formula, system, method, remark, mean bond distance of the stretching bonds [angstrom]
α-cristobalite SiO₂(101) with a single-silanol density of 4.9 nm⁻², "band of the antisymmetric Si-O stretch of O bonded to two Si (one mode per cell) at the reacting site after the step O-H* + SiMe3(OMe) → O-SiMe2(OMe)* + CH4, simulation cell of 1.6 nm²", DFT-PBEsol, the product may have lower forms, 1.618